MoW2S5Se, two-dimensional structure
functional: r²SCAN+D3(BJ)
remark: doubtful
E_vac − E_VBM: 6.03 eV

ZrHfCs4I7Br5 (No. 1)
functional: PBEsol
enthalpy of formation: -1.62 eV atom⁻¹

wulfenite (PbMoO4) (I41/a), (001) surface, 15.4 Å film
functional: HSE06@PBE
E_vac − E_VBM: 8.08 eV

copper(I) sulfate (No. 70), two-dimensional structure, 2-layer-thick film
functional: r²SCAN+D4
reciprocal of the direction-averaged inverse hole effective mass: 2.191 m0

NiCoFe (No. 44)
functional: EAM (force field)
arithmetic mean of the Voigt and Reuss shear moduli: 53.84 GPa
Hill Young's modulus E_H: 144.8 GPa
measured: NiCoFe (Fm-3m): shear modulus = 60 GPa (polycrystal), Young's modulus = 162 GPa (polycrystal)

SnSi4Ge11 (Pm)
functional: LDA
volume: 21.8 A^3/atom

O3-NaScO2 (R-3m), neutral Na vacancy, 28-atom cell, from the pure elements
functional: BLYP
remark: doubtful: it includes the strain energy of another functional's geometry
formation energy: 3.87 eV

NiCoFe2(110) surface (No. 123), 8.2 Å slab
functional: PBE
density of electronic states g(E) within roughly 0.2 eV on either side of the Fermi level: 0.753 states/eV per atom
electron spin polarization in an energy window around E_F: -66.17 %
maximum local spin moment: 2.954 μB